DFT results

| compound | space group | functional | computed band gap in the semiconducting spin channel [eV] |
|---|---|---|---|
| Rb2Mn2US6 | C2/m | r²SCAN+rVV10 | 2.50 |